DFT results

decomposition of surface-bound NHN to surface-bound N2 and hydrogen adatom on Rh(100) by harmonic transition-state theory on optB88-vdW//rev-vdW-DF2 (remark: the same calculation in rev-vdW-DF2 missed its lab check on barriers) → base-10 logarithm of the forward reaction rate constant in s⁻¹ at 200 °C 5.9, base-10 logarithm of the forward reaction rate constant in s⁻¹ at 300 °C 7.2, base-10 logarithm of the forward reaction rate constant in s⁻¹ at 400 °C 8.2, log10 of the reverse rate coefficient in s⁻¹ per surface site at 300 °C, for unit coverages of the reacting species 2.7
the reaction Ru(CH2CHCHCH2)(PhEt)* → Ru(PhEt)* + CH2CHCHCH2* on Ru(0001) precovered with 3.8 NH per nm², 1.59 nm² cell, PhEt: ethylbenzene by harmonic transition-state theory on RPBE//rev-vdW-DF2 (remark: a bond is so stretched that an adsorbate may be little more than its pieces; the barrier may be far too high, as the path may not begin at the reactant's lowest pose; DFT didn't follow the whole path; may be too fast, as any rise to the separated fragments isn't counted; the reactant is unbound in this method, so this means little) → base-10 logarithm of the forward reaction rate constant in s⁻¹ at 200 °C 1.5, base-10 logarithm of the forward reaction rate constant in s⁻¹ at 300 °C 3.4, base-10 logarithm of the forward reaction rate constant in s⁻¹ at 400 °C 4.8